First-principles data

## La6GaSn2 (P-62m)
GGA-PBEsol results
bulk modulus: 51 GPa

## Ba4Bi2S (C2/m)
PET-OMat-S+D3(BJ) (machine-learned potential) results
bulk modulus: 26 GPa

## Rb2SrCr2O8 (R-3m, No. 166)
GGA-PBEsol results
bulk modulus: 40 GPa

## TiPtAuCu (I-4m2)
EAM (force field) results
bulk modulus: 170 GPa

## Na2MgCoF6 (R3, No. 146)
MACE-MPA-0 (machine-learned potential) results
bulk modulus: 66 GPa

## ordered Mg2In2.5Ga0.5 (P4/mmm, No. 123)
GGA-PBEsol results
bulk modulus: 46 GPa

## MgBeZn2O4 (I-42m, No. 121)
GGA-PBEsol results
bulk modulus: 153 GPa

## ScMnPb (P4/nmm, No. 129)
MACE-MPA-0 (machine-learned potential) results
bulk modulus: 60 GPa

## ReWCr10 (P-1, No. 2)
r²SCAN results
bulk modulus: 289 GPa

## YTi3O6 (R3, No. 146)
MACE-MPA-0 (machine-learned potential) results
bulk modulus: 184 GPa

## Rh2ZnPdBi8 (I4/mmm, No. 139)
PET-OMat-S (machine-learned potential) results
bulk modulus: 64 GPa

## CaYRhGa (Amm2)
PET-OMAD-S (machine-learned potential) results
bulk modulus: 59 GPa

## Y2TaNbN4O2 (C2, No. 5)
MACE-MPA-0+D3(BJ) (machine-learned potential) results
bulk modulus: 192 GPa

## AgSbS (Pnma, No. 62)
GGA-PBEsol results
bulk modulus: 51 GPa

## Ba3LaY3O9 (R3)
SevenNet-l3i5 (machine-learned potential) results
bulk modulus: 99 GPa

## Au5Ni4 (I4/mmm)
EAM (force field) results
bulk modulus: 145 GPa